Crystal, Symmetry, Case, Theory, Remark, Result
α-cristobalite SiO2(101) with 4.9 single silanols per nm², -, "band of the O-H stretch of weakly hydrogen-bonded OH bonded to Si (the higher in wavenumber of 2 such; 3 modes per cell) at the reacting site before the step O-H* + RuCpEt(CO)2 → O-Ru(C5H5)(CO)2* + C2H6, 1.6 nm² cell", r2SCAN+rVV10, not checked against measurements, IR band intensity per simulation cell (electric field along the surface normal) 11 km/mol
disilicon dinitride oxide (Si2N2O), Cmc2_1, "substitutional titanium impurity at the silicon site, net spin moment: 0 μB for charge 0, 1 μB for charge -1", DD-r2SCAN, such values missed their lab check, "emission linewidth at 0 K for electron capture by the 0 charge state 0.62 eV; spectral width of the emission at T = 0 K (h⁺ capture, initial q = -1) 0.62 eV"